Calculated properties

| Crystal | Space group | Method | Remark | Highest-frequency Γ mode without LO–TO splitting [cm-1] |
|---|---|---|---|---|
| GaInN2 | P3m1, #156 | PET-OMAD-S (machine-learned potential) | without LO-TO splitting | 640 |